- H_i in a-In-W-O (In:W = 14:1): HSE06 (remark: a learned potential made the glass; not checked against measurements; some of its traps are shallow in r2SCAN, and may ionise in a larger cell) s.d. over sites of ΔE(hydride → OH next to two trapped electrons) for q = -1 0.36 eV
- interstitial H in amorphous In-Si oxide (In:Si = 14:1): HSE06 (remark: a learned potential made the glass; not checked against measurements; some of its traps are shallow in r2SCAN, and may ionise in a larger cell) s.d. over sites of ΔE(hydride → OH next to two trapped electrons) for q = -1 0.33 eV
- H_i in a-Sn-Zn-O (Sn:Zn = 1:2): HISS (remark: a learned potential made the glass; not checked against measurements; some of its traps are shallow in r2SCAN, and may ionise in a larger cell) s.d. over sites of ΔE(hydride → OH next to two trapped electrons) for q = -1 0.39 eV